r2SCAN+rVV10 run on a-SiN0.493 (2.327 g/cc) (remark: a learned potential made the glass; this method failed its lab check; its conductivities tend to be low) finished: Allen-Feldman thermal conductivity at 300 K = 0.822 W/(m K), thermal diffusivity at 300 K = 0.483 mm²/s